formula	symmetry	case	functional	remark	result
low quartz (SiO2)	-	point defect Cu_Si, charge 0, spin 3/2, about C2 symmetry, nucleus: O with 1 Si at 1.63 Å and 1 Cu at 1.78 Å, 1.78 Å from the atom with the most spin, mean of 2 alike	r²SCAN on HSE06 geometries	-	¹⁷O quadrupolar coupling constant CQ -5.40 MHz; Voronoi spin population of the atom 0.405 electrons
monoclinic HfO2	P21/c, No. 14	N_O–N_O complex, charge -1, spin 1/2, on the O site with 4 Hf at a mean 2.20 Å and the O site with 4 Hf at a mean 2.20 Å, about Ci symmetry, nucleus: O with 3 Hf at 2.03 to 2.11 Å, 2.94 Å from the atom with the most spin, mean of 2 alike	r²SCAN on HSE06 geometries	this charge is never the stable one	¹⁷O quadrupolar coupling constant CQ -0.61 MHz; Voronoi spin population of the atom 0.006 electrons
wurtzite ZnO	P63mc	In on Zn's site next to a vacancy of Zn, charge +1, spin 1, about Cs symmetry, nucleus: O with 3 Zn at 1.91 to 1.94 Å, 3.56 Å from the atom with the most spin	r²SCAN on HSE06 geometries	-	¹⁷O quadrupolar coupling constant CQ 2.22 MHz; Voronoi spin population of the atom 0.080 electrons
HfZrO4	Pc, No. 7	point defect Fe_Hf, polar orthorhombic phase, Hf and Zr in alternate (001) planes, charge 0, spin 3, about C1 symmetry, nucleus: O with 2 Zr at 2.02 to 2.15 Å and 1 Fe at 2.03 Å, 2.03 Å from the atom with the most spin	DD-PBE0 on HSE06 geometries	a lower, rearranged state exists; the sign means little, as η is near 1	¹⁷O quadrupolar coupling constant CQ -2.06 MHz